Calculated properties

Crystal	System	Theory	Remark	Result
Ta on the Co site at the CSL interface between Si-terminated CoSi₂(111) and N-terminated TaN(0001) in the WC structure	substituting for Co 1.0 Å from the interface plane, one solute atom per 0.86 nm², matched at 7:12 surface cells, rotated by 10.9°, TaN strained by -2.2% and -2.2%	DFT-r2SCAN	not checked against measurements; an idealized interface, with no sites tried inside the TaN; may depend strongly on the coverage; a lower structure may exist; the clean interface may be only metastable	segregation energy from its most stable form, off the lattice sites beside an empty Co site, in bulk CoSi2 (negative if bound) -3.04 eV
substitutional Mo on Co sites at the Σ11 (113)[1-10] symmetric tilt grain boundary of fluorite-type CoSi₂	area per solute atom of 0.94 nm²	DFT-PBEsol	not checked against measurements	segregation energy from its most stable form, off the lattice sites beside an empty Co site, in bulk CoSi2 (negative if bound) (most stable site) -1.57 eV